We ran r²SCAN on the (11$\bar{2}$0) facet of Ba$_6$IrPt (space group No. 148) (11.4 Å film) and found that its mean distance to the nearest neighbour is 2.983 Å, its distance between the film's outermost nuclei is 10.37 Å and its shortest distance between two atoms is 2.770 Å.

We ran HSE06 on the (101) facet of Rb$_2$OsO$_4$ (space group No. 121) (5.1 Å film) and found that its mean distance to the nearest neighbour is 2.045 Å, its distance between the film's outermost nuclei is 2.404 Å and its shortest distance between two atoms is 1.775 Å.

When the (001) facet of MoCoGe (space group No. 62) (3.5 Å film) is calculated with r²SCAN, the mean distance to the nearest neighbour is 2.352 Å, the distance between the film's outermost nuclei is 2.582 Å and the shortest distance between two atoms is 2.311 Å.

We ran r²SCAN on the (010) surface of BaLaCuS3 (space group P21/m) (8.1 Å film) and found that its mean distance to the nearest neighbour is 2.555 Å, its distance between the film's outermost nuclei is 6.746 Å and its shortest distance between two atoms is 2.201 Å.

We ran PBEsol on the (110) facet of BaSr$_4$Ca$_8$ (space group No. 12) (15.5 Å film) and found that its mean distance to the nearest neighbour is 3.865 Å, its distance between the film's outermost nuclei is 14.73 Å and its shortest distance between two atoms is 3.750 Å.

We ran HSE06 on the (010) surface of MgCd3S3Se (space group Cm) (10.3 Å film) and found that its mean distance to the nearest neighbour is 2.480 Å, its distance between the film's outermost nuclei is 8.951 Å and its shortest distance between two atoms is 2.377 Å.

When the (100) facet of Ru$_5$Rh (space group No. 12) (9.4 Å film) is calculated with r²SCAN, the mean distance to the nearest neighbour is 2.568 Å, the distance between the film's outermost nuclei is 8.728 Å and the shortest distance between two atoms is 2.485 Å.

When the (110) facet of Ti$_4$MnRh$_3$ (space group No. 123) (8.4 Å film) is calculated with r²SCAN, the mean distance to the nearest neighbour is 2.517 Å, the distance between the film's outermost nuclei is 6.736 Å and the shortest distance between two atoms is 2.367 Å.